Computed values

formula	case	method	remark	result
Si(100)-(2×1) surface with all dimers doubly occupied by Br (one per dimer atom)	one impact of a neutral 15 eV Ar atom, incident along the normal, aimed at a point 0.1 Å from the highest atom, which is Br, on a line that passes 0.10 Å from Br 2.1 Å above the top and 0.70 Å from Si at the top, slab at 0 K, depths below the host's highest atom, negative above it	r2SCAN molecular dynamics	one trajectory, not a mean	depth of the impinging particle after 66 fs of simulation time -4.59 Å
bare Pt(111)	one impact of a neutral 6.8 eV Xe atom, incident at 30° from the normal, on a line that passes 1.53 Å from Pt at the top and 1.72 Å from Pt at the top, slab at 0 K, depths below the host's highest atom, negative above it	r2SCAN molecular dynamics	one trajectory, not a mean	depth of the impinging particle after 1.3 fs of simulation time -4.23 Å; depth of the impinging particle after 24 fs of simulation time -3.61 Å; depth of the impinging particle after 44.4 fs of simulation time -3.04 Å; depth of the impinging particle after 65.1 fs of simulation time -2.48 Å; depth of the impinging particle after 87.5 fs of simulation time -1.95 Å; depth of the impinging particle after 92.8 fs of simulation time -1.87 Å
clean W(100)	one impact of a neutral 8 eV He atom, 0° off-normal, 0 K slab, initial line of flight 1.87 and 1.94 Å from two W atoms of the top layer, depth z positive into the slab from the outermost host atom	r2SCAN molecular dynamics	one trajectory, not a mean	depth of the impinging particle after 22.8 fs of simulation time 0.15 Å; depth of the impinging particle after 27.9 fs of simulation time -0.37 Å; depth of the impinging particle after 32.1 fs of simulation time -0.95 Å; depth of the impinging particle after 35.8 fs of simulation time -1.53 Å; depth of the impinging particle after 42.8 fs of simulation time -2.69 Å; depth of the impinging particle after 46.3 fs of simulation time -3.28 Å
HfO$_2$($\bar{1}$11) (monoclinic, fluorinated, 18.3 F/nm²)	one impact of a neutral 15 eV Ar atom, incident along the normal, aimed at a point 0.1 Å from the middle of the widest gap between the top atoms, on a line that passes 1.73 Å from F 1.0 Å above the top and 1.85 Å from F 0.3 Å above the top, slab at 0 K, depths below the host's highest atom, negative above it	r2SCAN molecular dynamics	one trajectory, not a mean	depth of the impinging particle after 51.5 fs of simulation time -1.46 Å; depth of the impinging particle after 64.5 fs of simulation time -2.02 Å; depth of the impinging particle after 77.5 fs of simulation time -2.63 Å; depth of the impinging particle after 90.4 fs of simulation time -3.25 Å; depth of the impinging particle after 103.3 fs of simulation time -3.87 Å